Calculated properties

## Cd4S2TeSe (I-42m)
GGA-PBEsol results
mean electron effective mass: 0.07 electron masses

## CTiW (11-20) surface (#156), 6.0 Å thick film
GGA-PBE results
surface energy: 3.3 J/m²